Calculated properties

## Co(0001) (clean surface), surface Co atom (bonded to 9 Co, and to C of the adsorbate; 0.2 Å above the adsorbate-free surface's top heavy atom; one of 2 alike) beside reacted W(CO)6 (split into C5O5W (on Co) and CO (on Co)), coverage 1.19 per nm²
PBEsol ΔSCF on r²SCAN+rVV10 geometries results
remark: its lab check passed, but had no case like this; its calibration, in a metal, may not carry over; other products may be lower; about the mean of a spin-split line
core-level Co 2p3/2 binding energy (from the Fermi level, calibrated to one measured line): 778.14 eV